First-principles data

| Crystal | Symmetry | Case | Method | Remark | Substitution energy E_sub [eV] |
|---|---|---|---|---|---|
| hexagonal W3NbSe8 | P-6m2, hexagonal | I_Se center (site 2 of 4), 1 out of 24 | DFT (r2SCAN) | doubtful: it includes the strain energy of another functional's geometry | 1.93 |
| monoclinic NbTaY2O8 | C2, monoclinic | Br_O center (site 1 of 4), 1 out of 16 | DFT-LDA | doubtful: it includes the strain energy of another functional's geometry | 5.89 |
| trigonal GeSi5C6 | P3m1, trigonal | P_C center (site 6 of 6), 1 out of 24 | PBEsol+D3(BJ) | doubtful: it includes the strain energy of another functional's geometry | 2.22 |
| layered hexagonal AlN | - | C_N center, 1 out of 24 | DFT (r2SCAN) | - | 4.58 |
| cubic SnTe2 | Pa-3, cubic | Br_Te center, 1 out of 16 | DFT (r2SCAN) | doubtful: it includes the strain energy of another functional's geometry | -1.25 |
| rhombohedral ordered Ge0.25Si0.75 | R3m, rhombohedral | As_Ge center, 1 out of 7 | DFT (PBE) | - | 0.45 |
| hexagonal ordered Hf0.25Zr0.75N | P-6m2, hexagonal | C_N center (next to 3 Hf and 3 Zr), 1 out of 16 | DFT (PBE) | doubtful | 1.78 |
| orthorhombic Al2InMgSi2 | Pmn2_1, orthorhombic | Sn_Si center (next to 4 Al, 2 In and 3 Mg), 1 out of 8 | DFT-LDA | - | 0.18 |
| rhombohedral PbB2GeO6 | R-3 | Zn substitutional on B, 1 in 8 | RPBE | doubtful: it includes the strain energy of another functional's geometry | 5.17 |
| orthorhombic TaScB4 | Pmmm, orthorhombic | Zr_Sc center, 1 out of 4 | SevenNet-l3i5 (machine-learned potential) | - | -0.04 |
| orthorhombic Ni3CoSi2 | Pmc2_1, orthorhombic | Ge_Si center (next to 4 Co and 6 Ni), 1 out of 8 | SevenNet-l3i5 (machine-learned potential) | - | 0.79 |
| Li2PNO2 | Cmc21 | Sn substituting for P, 1 in 6 | PW91 | doubtful: it includes the strain energy of another functional's geometry | 6.20 |
| wurtzite LiBr | P6_3mc, hexagonal | Na_Li center, 1 out of 18 | PET-OMAD-S (machine-learned potential) | - | 0.21 |
| WSe2 | - | Br_Se center in a sheet, 1 out of 24 | DFT (PBE) | doubtful: it includes the strain energy of another functional's geometry | 1.71 |
| trigonal ZnCdSSe | P3m1, trigonal | In_Cd center (site 1 of 3), 1 out of 9 | SevenNet-l3i5 (machine-learned potential) | - | 0.12 |
| ilmenite-type SnMgO3 | R-3, rhombohedral | Sb_Mg center, 1 out of 8 | PET-OMat-S (machine-learned potential) | - | 5.06 |
| In4SbP3 | P-43m | Si substituting for Sb, 1 in 4 | rev-vdW-DF2 | doubtful | 0.92 |
| HfZrTi2O8 | P2 | Ta substituting for Ti (site 2 of 2), 1 in 4 | revPBE | doubtful: it includes the strain energy of another functional's geometry | 1.36 |
| trigonal ordered SnS1.5Se0.5 | P3m1, trigonal | Cl_S center (site 3 of 3), 1 out of 12 | PBE+D3 | doubtful: it includes the strain energy of another functional's geometry | -0.57 |
| InGaSSe | - | As substituting for S in a sheet, 1 in 9 | SevenNet-l3i5 (machine-learned potential) | - | 0.97 |
| HfZr2TiO8 | P-42m | V substituting for Zr, 1 in 4 | DFT (PBE) | doubtful: it includes the strain energy of another functional's geometry | 3.97 |
| orthorhombic ordered Si0.5Ge0.5O2 | Cmmm, orthorhombic | Pd_Ge center, 1 out of 4 | DFT (PBE) | doubtful | 4.12 |
| trigonal Pt2Ge | P31m, trigonal | Al_Ge center (site 2 of 2), 1 out of 9 | DFT (PBE) | - | -1.26 |
| tetragonal Ga4NPAs2 | I-4, tetragonal | C_N center, 1 out of 4 | SevenNet-l3i5+D3(BJ) (machine-learned potential) | - | 0.93 |
| trigonal WNbSSe3 | P3m1, trigonal | I_Se center (site 1 of 3), 1 out of 12 | PET-OMAD-S (machine-learned potential) | doubtful: it includes the strain energy of another functional's geometry | 0.27 |
| rhombohedral AlFeBi2O6 | R3, rhombohedral | Ru_Fe center, 1 out of 4 | DFT (PBEsol) | not the ground state | 1.42 |
| tetragonal SiC | I4/mmm, tetragonal | N_C center, +2% biaxial strain in the (001) plane, 1/16 doping | DFT-LDA | - | -2.46 |
| L21 GaZrCo2 | - | Pb_Ga center, 1 out of 8 | DFT (r2SCAN) | - | 1.46 |
| trigonal WTaS2Se2 | P3m1, trigonal | Sb_S center (next to 3 Ta), 1 out of 8 | PBE+D3(BJ) | - | 2.56 |
| rhombohedral Ti2CO | R-3m, rhombohedral | P_C center, 1 out of 7 | DFT (PBE) | doubtful: it includes the strain energy of another functional's geometry | 1.98 |
| hexagonal AlNb6SiC4 | P-6m2, hexagonal | B_C center (site 2 of 2), 1 out of 16 | DFT (r2SCAN) | - | -0.01 |
| rutile TiO2 | P4_2/mnm, tetragonal | N_O center, 1 out of 16 | DFT (PBE) | doubtful: it includes the strain energy of another functional's geometry | 4.74 |